Computed values

Within r2SCAN, Au2SnBi [Pm] is found to have a density of states at the Fermi level of 0.43 per eV per atom.

Na5CuO2(OH)2 [Pnma] was studied in HSE06, where its calculated smallest valence-to-conduction band separation at the same k-point equals 3.33 eV and its bandgap calculated with spin–orbit coupling (SOC) equals 3.31 eV.

Within r2SCAN, TiZn5 [Immm] is found to have a total magnetic moment per atom of 0.0 Bohr magnetons per atom.

Ca3Pd4 [R-3] was studied in r2SCAN, where its K0 equals 58 GPa.

Within r2SCAN+rVV10, Y5Bi4Se [I4/m] is found to have a free-carrier plasma frequency of 3.05 eV, a root-mean-square Fermi velocity of 6.85 ×10⁵ m/s, a figure of merit ρ0λ of 36.6 ×10⁻¹⁶ Ω m², a lowest plasma frequency ωp of 3.00 eV, a maximum plasma energy ħω_p of 3.14 eV and a product of resistivity and electron mean free path along the most favourable axis of 34.4 ×10⁻¹⁶ Ω m².

Within r2SCAN+rVV10 shifted to the HSE06 gap, Ba6As2NBr3 [C2/m] is found to have a calculated offset of the absorption onset above the band gap of 0.13 eV, a direct optical absorption onset E_onset at 10 μm⁻¹ of 2.53 eV, an α at 589 nm (direct transitions only) of 4.8 per μm and an ideal PCE at 0.5 μm absorber thickness (direct transitions only) of 22.9 %.

MnCmO3 [Pnma] was studied in r2SCAN+U, where its electron effective mass along b equals 0.53 m_0, its effective electron mass in the a direction equals 3.6 m_0 and its me* along c equals 4.4 m_0.

C12H9I2N3Pb [Cc] was studied in r2SCAN+rVV10, where its calculated bandgap equals 1.8 eV.